{"compound": "PbCd₂Se₃", "space_group": "C2/c", "system": "Fᵢ[0], 36-atom cell, chemical potentials of the pure elements", "method": "PBEsol", "remark": "doubtful", "formation energy E_f [eV]": -1.78}
{"compound": "Mg3Au2Zn4", "space_group": "C2/m", "method": "N12", "theoretical band gap Eg [eV]": 0.00}